DFT (LDA) predicts that the LiNbO3-type LiTaO$_3$(11$\bar{2}$0) surface (7.8 Å film) has a CBM depth below vacuum of 4.28 eV.
HSEsol predicts that a 2D sheet of Mo$_3$S$_4$SeTe in Cm (3 layers) (remark: doubtful) has a CBM depth below vacuum of 3.73 eV.
DFT-PBE predicts that the (110) face of indium gallium phosphide InGa$_2$P$_3$ in Cmc2$_1$ (11.7 Å film) has a CBM depth below vacuum of 3.79 eV.
DFT-PBEsol gives the LaBC(100) surface in I4mm (8.0 Å film) a CBM depth below vacuum of 1.58 eV.
HSE06@PBE gives a 2D sheet of ordered InTe$_{0.75}$S$_{0.25}$ (remark: doubtful) a CBM depth below vacuum of 3.47 eV.
DFT-r2SCAN predicts that the (100) face of magnesium telluride MgTe$_3$ in P$\bar{4}$2$_1$m (3.9 Å film) has a CBM depth below vacuum of 3.69 eV.
PBE+D3(BJ) gives a sheet of MoSSe in Pm (2 layers) (remark: doubtful) a CBM depth below vacuum of 4.28 eV.
DFT-PBEsol gives the 6H-ZnS(10$\bar{1}$0) surface in P6$_3$mc (10.9 Å film) a CBM depth below vacuum of 4.16 eV. Experimentally, ZnS (zincblende, F-43m) has an electron affinity of 3.9 eV.
HSE06@PBE predicts that a (001) film of ZrO2 (about 8 Å thick) has a CBM depth below vacuum of 1.42 eV.
HSE06@PBE predicts that the (001) surface of MgTa2O6 in P42/mnm (13.8 Å film) has a CBM depth below vacuum of 4.06 eV.
r2SCAN+rVV10 predicts that the (101̄0) face of RbFeCl₃ in P6₃/mmc, #194 (12.2 Å thick layer) has a CBM depth below vacuum of 3.74 eV.
DFT-r2SCAN predicts that the B27 TiSi(100) surface (6.5 Å film) has a CBM depth below vacuum of 2.91 eV.
SCAN predicts that a (110) film of GaP (about 8 Å thick, with Sb for the outermost P) has a CBM depth below vacuum of 3.92 eV.
DFT-PBE gives the ordered YSc$_{1.5}$Al$_{0.5}$N$_3$(010) surface in C2/m (9.7 Å film) a CBM depth below vacuum of 2.01 eV.
DFT-PBEsol predicts that the Cd$_2$PCl(11$\bar{2}$0) surface in R3m (6.5 Å film) has a CBM depth below vacuum of 4.00 eV.
HSEsol predicts that the chalcopyrite CdGeAs$_2$(110) surface in I$\bar{4}$2d (16.8 Å film) has a CBM depth below vacuum of 4.24 eV.
DFT-PBEsol predicts that the (11-20) surface of Mg3SSeTe in P3m1 (10.6 Å film) has a CBM depth below vacuum of 3.45 eV.
PBE+D3(BJ) gives a sheet of brucite MgH2O2 in P-3m1 (1 layer) a CBM depth below vacuum of 1.26 eV.
PBEsol+D3(BJ) gives a 2D sheet of BiSbSe$_2$Te in R3m (1 layer) a CBM depth below vacuum of 4.59 eV.
DFT (LDA) predicts that the (11-20) surface of CdZnS2 in P3m1 (7.9 Å film) has a CBM depth below vacuum of 4.37 eV.
DFT-PBEsol gives the ordered GaP$_{0.5}$Sb$_{0.5}$(11$\bar{2}$0) surface in R3m (4.0 Å film) a CBM depth below vacuum of 3.54 eV.
vdW-DF predicts that the ordered Ga$_{0.5}$Al$_{1.5}$S$_3$(010) surface in Cm (3.6 Å film) has a CBM depth below vacuum of 3.85 eV.
SCAN gives a 2D sheet of tungsten sulfide WS$_3$ in P4/ncc (2 layers) a CBM depth below vacuum of 4.84 eV.
HSE03 predicts that the (010) surface of HfZrO4 in Pmmn (7.2 Å film) has a CBM depth below vacuum of 1.98 eV.